Relaxed structures from a DFT study of the gas-phase protolysis Si(OCH3)4 + N2H4 → Si(NHNH2)(OCH3)3 + CH3OH

They can include metastable forms and fragments. Learned potentials proposed many of the starting structures.

A free molecule (3 C, 12 H, 2 N, 3 O and 1 Si atoms, singlet), relaxed in ωB97X-D3(BJ):
21
pbc="F F F"
C 1.513 1.841 -1.078
H 2.314 1.126 -1.331
H 0.864 1.965 -1.96
H 1.973 2.81 -0.831
O 0.768 1.401 0.047
Si -0.08 0.006 0.055
N -1.159 0.079 1.365
H -1.228 -0.624 2.08
N -1.946 1.222 1.663
H -2.613 1.373 0.913
H -1.341 2.036 1.704
O 0.849 -1.331 0.225
C 1.778 -1.483 1.284
H 2.409 -2.36 1.072
H 1.265 -1.647 2.248
H 2.425 -0.595 1.382
O -0.801 -0.089 -1.409
C -1.587 -1.21 -1.777
H -2.089 -0.986 -2.731
H -2.357 -1.426 -1.015
H -0.959 -2.107 -1.906

The products' complex (4 C, 16 H, 2 N, 4 O and 1 Si atoms, singlet), relaxed in ωB97X-D3(BJ):
27
pbc="F F F"
C -2.42 1.504 -1.77
H -2.792 2.378 -2.326
H -1.461 1.188 -2.22
H -3.153 0.684 -1.89
O -2.267 1.887 -0.414
Si 0.674 -0.335 0.365
O 1.539 -0.395 1.748
C 2.948 -0.563 1.739
H 3.436 0.182 1.085
H 3.223 -1.572 1.39
H 3.321 -0.426 2.765
O -0.893 -0.23 0.847
C -1.405 -0.979 1.945
H -2.474 -0.744 2.051
H -1.292 -2.062 1.768
H -0.879 -0.714 2.876
O 0.985 -1.703 -0.474
C 0.263 -2.053 -1.644
H 0.495 -3.098 -1.898
H -0.826 -1.96 -1.487
H 0.546 -1.412 -2.496
N 0.992 0.989 -0.646
H -1.909 1.123 0.07
H 1.548 0.899 -1.48
N 0.795 2.351 -0.289
H -0.205 2.531 -0.234
H 1.208 2.529 0.62
